Compound; Space group; Method; Remark; ΔE_mix vs. P21/c SiSTe and P21/c SnSTe [meV atom⁻¹]
triclinic SnSi3S4Te4; P1; LAK; doubtful: it includes the strain energy of another functional's geometry; 2.473